First-principles data

Li2FeInO4 (space group I-4m2) by r2SCAN+U -> calculated least direct gap 2.81 eV
Zr₂RhAl₃ (space group R3̄m), (202̄5) surface plane by r2SCAN -> work function 3.94 eV
Y3ZrO6 (space group R-3) by r2SCAN+rVV10 -> density 5.24 g/cm³, energy above competing phases 90 meV/atom, cohesive energy 7.32 eV/atom
Hf2S (space group P-3m1) by Eliashberg theory (on r2SCAN's linear response, with PBEsol's spin-orbit correction) -> Sommerfeld coefficient γ in r2SCAN, with any correction for spin-orbit coupling 1.85 mJ/(mol K²), superconducting temperature by anisotropic Eliashberg theory in r2SCAN, with any correction for spin-orbit coupling 0.0 K, electron-phonon coupling λ in r2SCAN, with any correction for spin-orbit coupling 0.19, superconducting temperature by isotropic Eliashberg theory in r2SCAN, with any correction for spin-orbit coupling 0.0 K, product of λ and the phonons' mean square energy 73.6 meV², logarithmic mean energy of the phonons that couple in r2SCAN, with any correction for spin-orbit coupling 15.9 meV
ZnMnTi₂O₆ (space group R3) by Boltzmann equation in r2SCAN -> share of the lattice thermal conductivity that is tunnelling between modes at 300 K by the Boltzmann equation in r2SCAN 9.32 %, mean width of the phonons, as a share of their frequency, in r2SCAN at 300 K 3.0 %
Cu3Au-type Mg₃In, (211) surface plane by r2SCAN -> surface energy 0.73 J/m²
In (space group I4/mmm) by phonons alone in r2SCAN, at 300 K -> mean free path of electrons at 300 K in r2SCAN, with any correction for spin-orbit coupling 7.7 nm, phonon-limited resistivity at 300 K 10.13 μΩ cm [expt.: resistivity 8.33 μΩ cm (273 K, printed as conductivity)]
ZnAlPSe (space group Pmn2₁) by r2SCAN+rVV10 -> bulk modulus 78 GPa
MnPd₆Tl (space group I4mm) by r2SCAN -> energy of formation -0.29 eV per atom
Li₃Mn₂Cl₈ (space group C2/m) by Boltzmann equation in r2SCAN+U+rVV10 -> mean width of the phonons, as a share of their frequency, at 300 K by the Boltzmann equation in r2SCAN+U 17.1 %
HoO(NO3) (space group Aem2) by rev-vdW-DF2 (remark: 4f levels left out) -> calculated band gap 2.76 eV
Ba₂Zr₇O₁₆ (space group R3̄) by HSE06 -> lattice thermal conductivity in its best direction at 300 K by the Boltzmann equation in HSE06 5.69 W/(m K)
Bi₂Sn₂Te₅ (space group P3̄m1) by Boltzmann equation in r2SCAN+rVV10 -> share of the lattice thermal conductivity that is tunnelling between modes at 300 K by the Boltzmann equation in r2SCAN 19.61 %, mean width of the phonons, as a share of their frequency, at 300 K by the Boltzmann equation in r2SCAN 3.24 %
Zn₃Mn₉O₁₆ (space group P4̄m2) by r2SCAN -> density 5.18 g/cm³, energy above competing phases 1 meV/atom, cohesive energy 4.83 eV/atom
CdBeSe₂ (space group I4̄2d), temperature: 300, bands: hse06, carriers: holes, doping: 19 by phonons at Γ and the response to a field (r2SCAN+rVV10) -> static permittivity, as AMSET was given it 9.3, polar phonon's effective energy 29 meV
Ca₂LaAgF₈ (space group I4/mmm) by r2SCAN -> density 4.54 g/cm³, energy above competing phases 38 meV/atom, cohesive energy 5.27 eV/atom